Simulation summary

We ran LDA on HfNbCN (R3m, rhombohedral) (2/2 superlattice) and found that its density of states within about 0.4 eV of the Fermi level is 0.322 states/eV per atom.
We ran PBEsol+D3(BJ) on Ba2SnGeO6 (P4/mmm, tetragonal) (1/1 superlattice) (remark: doubtful) and found that its density of states within about 0.4 eV of the Fermi level is 0.023 states/eV per atom.
We ran PBE on Ti2PdZn (P4/mmm, tetragonal) and found that its density of states within about 0.4 eV of the Fermi level is 1.096 states/eV per atom.
We ran MS2 on Sn6SiGe (P-4m2) (1 + 1 superlattice) and found that its density of states within about 0.4 eV of the Fermi level is 0.065 states/eV per atom.
We ran LDA on Co4AgAuZn2 (P2/m, monoclinic) (1/1 superlattice) and found that its density of states within about 0.4 eV of the Fermi level is 1.124 states/eV per atom, its spin polarisation near the Fermi level is -56.99 % and its largest spin moment on one atom is 1.346 μB.
We ran TPSS on Pt2GeSi (Pmc21, orthorhombic) and found that its density of states within about 0.4 eV of the Fermi level is 0.251 states/eV per atom.
We ran LDA (VWN) on TiZrN2 (P-6m2) and found that its density of states within about 0.4 eV of the Fermi level is 0.295 states/eV per atom.
When Co2Ni2SiGe3 (P1, triclinic) (2/2 superlattice) is calculated with PBE, the density of states within about 0.4 eV of the Fermi level is 0.393 states/eV per atom.
When KInOSe (Pmm2, orthorhombic) is calculated with LAK, the density of states within about 0.4 eV of the Fermi level is 0.076 states/eV per atom.
We ran PBEsol on InBNSb (R3m, rhombohedral) and found that its density of states within about 0.4 eV of the Fermi level is 0.129 states/eV per atom.
When TaMoW6 (R-3m, rhombohedral) (1/1 superlattice) is calculated with WC, the density of states within about 0.4 eV of the Fermi level is 0.445 states/eV per atom.
When Pb4GeCSn2 (P3m1, trigonal) (1/1 superlattice) is calculated with PBE, the density of states within about 0.4 eV of the Fermi level is 0.540 states/eV per atom.
When Ga3AlN2Sb2 (Cm, monoclinic) is calculated with r2SCAN, the density of states within about 0.4 eV of the Fermi level is 0.192 states/eV per atom.
When Zr2CSe MAX phase is calculated with rSCAN, the density of states within about 0.4 eV of the Fermi level is 0.233 states/eV per atom.
When AgCuNiIn (P4/mmm) (2 + 2 superlattice) is calculated with r2SCAN, the density of states within about 0.4 eV of the Fermi level is 0.398 states/eV per atom.
When CoPdBiAs (Pmm2, orthorhombic) is calculated with PBEsol, the density of states within about 0.4 eV of the Fermi level is 0.734 states/eV per atom.
We ran AM05 on FePdNi2 (Pmm2) and found that its density of states within about 0.4 eV of the Fermi level is 0.921 states/eV per atom, its spin polarisation near the Fermi level is -60.49 % and its largest spin moment on one atom is 3.003 μB.
When A15 Nb3Ga is calculated with PBE, the density of states within about 0.4 eV of the Fermi level is 1.253 states/eV per atom.
We ran SCAN on TaMoSe2S2 (P3m1, trigonal) (4/4 superlattice) and found that its density of states within about 0.4 eV of the Fermi level is 0.340 states/eV per atom.
We ran MS2 on NbWAlC (P63mc, hexagonal) and found that its density of states within about 0.4 eV of the Fermi level is 0.412 states/eV per atom.
We ran vdW-DF-cx on rock-salt HfN (Fm-3m) and found that its density of states within about 0.4 eV of the Fermi level is 0.296 states/eV per atom.
When Ta4MoWCo2 (P4/mmm, tetragonal) (1/1 superlattice) is calculated with LDA, the density of states within about 0.4 eV of the Fermi level is 0.821 states/eV per atom, the spin polarisation near the Fermi level is 11.56 % and the largest spin moment on one atom is 0.739 μB.
When NbWSe4 (P-6m2, hexagonal) is calculated with GFN1-xTB (tight binding), the density of states within about 0.4 eV of the Fermi level is 0.548 states/eV per atom.
When Ta2NbN3 (P-6, hexagonal) is calculated with PBEsol, the density of states within about 0.4 eV of the Fermi level is 0.119 states/eV per atom.
When Hf6AlSn (Pm-3, cubic) is calculated with r2SCAN, the density of states within about 0.4 eV of the Fermi level is 1.028 states/eV per atom.
We ran PBEsol on PtPdTe2Se2 (P2/m, monoclinic) (1/1 superlattice) and found that its density of states within about 0.4 eV of the Fermi level is 0.405 states/eV per atom.
We ran r2SCAN on TiTaRu2 (P4/mmm) (remark: doubtful) and found that its density of states within about 0.4 eV of the Fermi level is 0.645 states/eV per atom.
When PdPtAu2 (P-6m2) (1 + 1 superlattice) is calculated with PBEsol, the density of states within about 0.4 eV of the Fermi level is 0.651 states/eV per atom, the shear modulus (Hill average) is 52.60 GPa, the Young's modulus (Hill average) is 145.5 GPa, the elastic constant C11 is 320.1 GPa, the elastic constant C12 is 174.0 GPa and the elastic constant C13 is 146.8 GPa.
When Pt2NiPdGe4 (Pm, monoclinic) (1/1 superlattice) is calculated with optB88-vdW, the density of states within about 0.4 eV of the Fermi level is 0.333 states/eV per atom.
When Ag2InSn (P2/m, monoclinic) (1/1 superlattice) is calculated with PBE, the density of states within about 0.4 eV of the Fermi level is 0.332 states/eV per atom.
We ran PBE on HfTiZr2N4 (P-6m2, hexagonal) (2/2 superlattice) and found that its density of states within about 0.4 eV of the Fermi level is 0.296 states/eV per atom.
When Sn2SiGe (P2/m, monoclinic) (1/1 superlattice) is calculated with r2SCAN, the density of states within about 0.4 eV of the Fermi level is 0.161 states/eV per atom.